| compound | space group | case | functional | remark | result |
|---|---|---|---|---|---|
| gaseous Mg(allyl)2 | - | name: bis(allyl)magnesium | CCSD(T)//ωB97X-D3(BJ) | not checked against measurements | VIE 7.71 eV; adiabatic ionization potential 7.25 eV; adiabatic electron affinity (rearranged anion) 0.36 eV; vertical detachment energy of the rearranged anion 1.10 eV |
| amorphous In-Ga-Zn oxide (In:Ga:Zn = 1:3:2) | - | O atom (bonded to 1 In and 2 Ga; 3.17 Å from the defect) at interstitial H (charge -1; as H on metal; nearest metals Zn at 1.7 Å, In at 1.8 Å, Ga at 2.8 Å, In at 3.2 Å and Zn at 3.2 Å) | DFT-r2SCAN | such values missed their lab check; a learned potential made the glass; the structure isn't a minimum in HSE06; usually not the lowest form at this charge | ¹⁷O quadrupole coupling constant (C_Q) 5.35 MHz; asymmetry ηQ of the quadrupole coupling tensor 0.40 |
| Ti(OEt)4 adsorbed on α-cristobalite SiO2(101) with 4.9 single silanols per nm² | - | coverage 0.61 per nm², intact | r2SCAN+rVV10 | - | E_def(surface) 0.23 eV; deformation energy of the adsorbate 0.41 eV; adsorbate-surface interaction energy relative to the deformed fragments -2.05 eV; nonlocal vdW term of the adsorption energy -0.60 eV |
| low-density amorphous InGaZnO4 (5.53 g/cm³) | - | O atom (bonded to 1 In and 3 Zn; 3.59 Å from the defect) at interstitial H (charge -1; as a hydroxyl; nearest metals Zn at 2.5 Å, Zn at 2.5 Å, Zn at 2.7 Å, Zn at 3.2 Å and Zn at 3.6 Å) | HSE06 on r2SCAN geometries | such values missed their lab check; a learned potential made the glass; it may ionize in a larger cell; metals trap two of the electrons, and in HSE06 such forms are almost never as stable as charge +1; includes a lasting rearrangement of the glass | ¹⁷O quadrupole coupling constant (C_Q) -1.35 MHz |
| reaction CoO(Cp)* → CoO* + (Cp)* on Co(0001) | - | - | rev-vdW-DF2 | this method puts whole depositions too far uphill | reaction energy relative to isolated adsorbed species, without coadsorbate interactions 0.41 eV |
| TiN(111) with a full layer of O in place of the next N layer, with adsorbed Cl2 | - | coverage 1.08 per nm², reacted: split into 2 × Cl (on Ti), 1 Cl-Cl bond opened | rev-vdW-DF2 | not checked against measurements; an idealized termination; other products may be lower | reaction energy for chemisorption from the gas, with reaction at the surface (negative = exothermic) -3.07 eV |
| amorphous InGaO_x (In/Ga = 1/1) | - | In atom (bonded to 6 O; 3.68 Å from the defect) at an O vacancy (charge 0; the missing O was bonded to 2 In and 1 Ga; nearest metals Ga at 1.7 Å, In at 1.9 Å, In at 2.0 Å, Ga at 3.7 Å and In at 3.7 Å) | DFT-r2SCAN | such values missed their lab check, which had only other elements; a learned potential made the glass; the structure isn't a minimum in HSE06; the sign means little, as η is near 1 | ¹¹⁵In nuclear quadrupole coupling constant (C_Q) 152 MHz; asymmetry ηQ of the quadrupole coupling tensor 0.97 |
| NH3 adsorbed on amorphous Si3N4 with 4.3 F and 4.3 NH per nm² | - | molecularly adsorbed at 0.86 per nm² | RPBE-D3//r2SCAN+rVV10 | not checked against measurements; one small patch, and a learned potential made the glass; the surface is metastable, as it has a lower form | binding energy to the surface (negative if bound) -0.71 eV |
| aqueous cleavage of the Si-O bond of Si(OSiH3)2(SiH3)-OSiH3 (a cluster model of silicon's native oxide) by HF with H3O⁺ | - | microsolvated by 3 additional H2O, c(preassociated etchant) = 1 mol/L, associative path | ωB97M-V/SMD//B3LYP-D4 | this method missed its lab check | gas-phase electronic energy component of the Gibbs free energy of activation at 25 °C -7.3 kJ mol⁻¹; implicit solvation contribution to the free energy barrier at 25 °C 0.7 kJ mol⁻¹; zero-point energy contribution to the Gibbs free energy of activation at 25 °C 8.3 kJ mol⁻¹; thermal enthalpy contribution to ΔG‡ at 25 °C -1.2 kJ mol⁻¹; −TΔS contribution to ΔG‡ at 25 °C 62.3 kJ mol⁻¹ |
| an isolated pair of neutral Y atoms | - | lowest electronic state found, relative to the separate atoms | scalar-relativistic LDA | not checked against measurements | interatomic potential energy U(r) at r = 2.2 Å -1.081 eV; interatomic potential energy U(r) at r = 2.4 Å -1.641 eV; interatomic potential energy U(r) at r = 2.6 Å -1.931 eV |
| an adlayer of atomic F on Mo/Si-terminated tetragonal MoSi2(110) | - | 1.25 nm² cell | optB88-vdW//rev-vdW-DF2 | not checked against measurements | E_f per adsorbate at 0.8 nm⁻² (average, referenced to F2(g)) -3.81 eV; E_f per adsorbate at 2.4 nm⁻² (average, referenced to F2(g)) -3.78 eV; E_f per adsorbate at 5.6 nm⁻² (average, referenced to F2(g)) -3.70 eV; E_f per adsorbate at 8.0 nm⁻² (average, referenced to F2(g)) -3.66 eV; E_f per adsorbate at 15.2 nm⁻² (average, referenced to F2(g)) -3.33 eV |
| gaseous NiCl2(thf) | - | name: dichloro(tetrahydrofuran)nickel | ωB97M-V//ωB97X-D3(BJ) | the singlet is spin-contaminated, so the true gap is probably about twice this | ΔE_elec(singlet − triplet) 0.61 eV |
| NH3* → NH2* + H* on the Al-terminated Al3Ta(110) surface | - | - | harmonic transition-state theory on rev-vdW-DF2 | this method missed its lab check on barriers | log10 of the forward rate coefficient in s⁻¹ at 200 °C 1.7; log10 of the forward rate coefficient in s⁻¹ at 300 °C 3.6; log10 of the forward rate coefficient in s⁻¹ at 400 °C 4.9; log10 γ at 300 °C, γ = reaction probability per gas-surface collision -4.5 |
| a single Ti adatom at a close-packed step of Mo(110) | - | - | transition-state theory on r2SCAN+rVV10 | this method missed its lab check on barriers; the slab's magnetism may be an artefact | adatom jump rate per path on the terrace at 25 °C 860000 s⁻¹; adatom jump rate per path on the terrace at 100 °C 1.8e+07 s⁻¹; adatom jump rate per path on the terrace at 250 °C 5.7e+08 s⁻¹; adatom jump rate per path on the terrace at 400 °C 3.9e+09 s⁻¹ |
| hydrogen interstitial (H_i) in amorphous In-Ga oxide with In:Ga = 1:5 | - | averaged over samples | DD-PBE0 | a learned potential made the glass; the activation energy is too high, to judge by measurements | percolation barrier for migration, referenced to the deepest site, charge +1 1.49 eV |
| Si(100)-(2×1) with one OH and one H on each dimer, all OH on the same side of the dimer row, after replacing 2.5 OH per nm² by Cl | - | reaction OH(surface) + HCl(g) → Cl(surface) + H2O(g), A = 1.18 nm² per surface cell | r2SCAN+rVV10 | this method missed its lab check on metals | mean ΔE_rxn from zero up to this coverage -0.19 eV; coverage-averaged reaction energy, 1.7 nm⁻² → this coverage -0.16 eV |
| isolated neutral Zn–Ba diatomic system | - | pair energy minus the sum of the isolated-atom energies, lowest state found | scalar-relativistic r2SCAN | not checked against measurements | interatomic potential energy U(r) at r = 1.3 Å 50.65 eV; interatomic potential energy U(r) at r = 1.4 Å 34.66 eV; interatomic potential energy U(r) at r = 1.5 Å 23.92 eV; interatomic potential energy U(r) at r = 1.6 Å 16.65 eV; interatomic potential energy U(r) at r = 1.8 Å 8.283 eV; interatomic potential energy U(r) at r = 2 Å 4.229 eV |
| polycrystalline fcc Al interconnect line with a 1 nm nonconducting liner | - | aspect ratio 2, 295 K, diffuse walls, grain length = line width | LAK + a Boltzmann-Landauer line model | not checked against measurements; some of the line model's inputs missed their lab checks | R/L at 8 nm trench width 1660 Ω/μm; R/L at 10 nm trench width 779 Ω/μm; R/L at 15 nm trench width 217 Ω/μm; R/L at 20 nm trench width 92.9 Ω/μm; R/L at 50 nm trench width 7.94 Ω/μm; R/L at 12 nm trench width 433 Ω/μm |
| t-Hf0.5Zr0.5O2:Gd (P42/nmc) with 6.25% Gd on the cation sublattice and 1.56% charge-compensating V_O on the O sublattice | - | εxx = εyy = -3% referred to the polar phase's (001) plane, this phase's own lowest-energy orientation, one SQS realization, Hf15Zr15Gd2O63 | r2SCAN+rVV10 | not checked against measurements | ⟨ε∞⟩ 4.89 |
| P21/c monoclinic phase of HfO2 with Si dopants occupying 6.25% of cation sites | - | stress-free, Hf30Si2O64 SQS supercell, one configuration | DFT-PBEsol | not checked against measurements | relative energy with respect to the ferroelectric Pca2_1 phase -53.2 meV per formula unit |
| Ru | P63/mmc | zirconium solute on a ruthenium site at an edge ⟨a⟩ dislocation on the basal plane, b = 1/3⟨11-20⟩, line direction ⟨1-100⟩, slip plane (0001), one defect per 9.3 Å of dislocation line | DFT-PBEsol | - | distance between Zr and its closest neighboring atom at the core 2.56 Å; Löwdin charge on Zr at the dislocation core 0.15 e; distance from the dislocation core center to the most stable site 1.8 Å; Voronoi excess volume of its most favourable core site before segregation 8.9 % |
| Ta4N3 | I4/mmm | interstitial Ni, an ordered alloy | optB86b-vdW on r2SCAN geometries | not checked against measurements | heat of solution of Ni from bulk nickel 2.17 eV |
| isolated neutral Co–Au diatomic system | - | lowest-energy electronic solution found | scalar-relativistic r2SCAN | - | energy of the HOMO with the atoms 0.8 Å apart -4.86 eV; energy of the HOMO with the atoms 0.9 Å apart -4.70 eV; energy of the HOMO with the atoms 1 Å apart -4.63 eV; energy of the HOMO with the atoms 1.1 Å apart -4.37 eV; energy of the HOMO with the atoms 1.2 Å apart -4.11 eV; energy of the HOMO with the atoms 1.3 Å apart -3.76 eV |
| dissociation of an isolated IrO2Br2 molecule into IrO2Br and Br⁻ upon capture of a free electron | - | - | PBE0-D3(BJ)//ωB97X-D3(BJ) | not checked against measurements | thermochemical onset at 0 K -2.17 eV |
| zb-ZnO:Cd with Cd on 41.7% of cation sites | - | stress-free, Zn28Cd20O48 SQS supercell, one configuration | DFT-r2SCAN | not checked against measurements | total energy relative to the wurtzite structure 13.6 meV per formula unit |
| gas-phase dissociative ionization e⁻ + InMeBr2 → InBr2⁺ + CH3 + 2 e⁻ | - | - | r2SCAN-D4//ωB97X-D3(BJ) | not checked against measurements | thermochemical onset at 0 K 10.25 eV |
| a free-standing (111) film of 5 cation layers cut from monoclinic (P21/c) HfO2 | - | with 1 H2O taken up on each face per 49 Å² cell | r2SCAN+rVV10 | not checked against measurements | avg. bond length (cation layer no. 1 from the surface, top/bottom avg.) 2.111 Å; avg. bond length (cation layer no. 2 from the surface, top/bottom avg.) 2.120 Å; avg. bond length (cation layer no. 3 from the surface, top/bottom avg.) 2.123 Å |
| gaseous TiF4 | - | 10 Pa in N2 diluent (100 Pa) | ωB97M(2)//PBE0-D3(BJ) | not checked against measurements | log10 of the equilibrium monomer fraction at 100 °C, per formula unit 0.0; log10 of the equilibrium monomer fraction at 200 °C, per formula unit 0.0; log10 of the equilibrium monomer fraction at 300 °C, per formula unit 0.0; log10 of the equilibrium monomer fraction at 400 °C, per formula unit 0.0 |
| hydroxylated m-ZrO2(-111) slab with 4.5 bridge-bonded OH per nm² of surface | - | F atom (bonded to Zr of the surface; accepting an H bond from O; one of 2 alike) of reacted F2 (split into 2 × F (on Zr)), adsorbed at a surface density of 0.75 × 10¹⁴ per cm² | r2SCAN ΔSCF on r2SCAN+rVV10 geometries | its lab check passed, but had no case like this; other products may be lower | F 1s core-level binding energy (CLBE, from the surface's pre-adsorption vacuum level, aligned to one measured peak) 688.48 eV |
| Os3(CO)12 crystal | - | molecular crystal in the P21/c structure, primitive cell of 4 formula units | rev-vdW-DF2 | - | average Os–C bond length 1.937 Å; mean Os-Os bond length 2.916 Å; shortest intermolecular oxygen–carbon contact distance 3.13 Å; smallest intermolecular O–O separation 2.93 Å; smallest intermolecular C–C separation 3.56 Å; shortest intermolecular osmium–oxygen contact distance 4.05 Å |
| free-standing h-BN monolayer with an Sn adatom | - | - | r2SCAN+rVV10 | - | lowest-energy charge state for a mid-gap Fermi level 0.00 e |
| HfF4 (100) surface | - | reaction Hf(SCH3)* + F* + CH3SH(g) → Hf(SCH3)2* + HF(g) at a top Hf atom (originally bonded to 6 F), A = 1.52 nm² per surface cell | ωB97M-V//r2SCAN+rVV10 | not checked against measurements; a state may be metastable | energy of reaction for ligand uptake 0.81 eV |